- wolframite-type gallium niobate, (010) surface plane, film 5.6 angstroms in thickness: PBEsol (remark: doubtful: the cells may differ in a second way, such as a distortion that only some of them made, so their differences needn't come from the stated change) specific surface energy 0.6 J/m²
- hexagonal LaGaAl (P63/mmc, No. 194): r2SCAN+SOC electronic density of states near the Fermi level (within about 0.4 eV) 0.541 states/eV per atom